r2SCAN predicts that Ta₂RuFe (space group No. 123) has a net magnetization of 0.38 μB per atom. PBEsol predicts that ScRh₃Co₃P₄ (space group No. 6) ([010] axis strained uniaxially by -1.2%) has a longest Co bond length in the first coordination shell of 2.802 Å and a mean transverse normal strain of 0.386 %. revPBE+D3(BJ) predicts that ordered Ga₀.₅Al₀.₅N (space group No. 156) (biaxial ε∥ = +3%, (0001) plane) has an electron band mass of 0.22 mₑ. PBEsol gives ZrSiC₂ (space group No. 186) (biaxial ε∥ = +2%, (0001) plane) (remark: doubtful) a mean electronic dielectric constant ε∞ of 13.90 and a polarization-averaged long-wavelength refractive index of 3.728.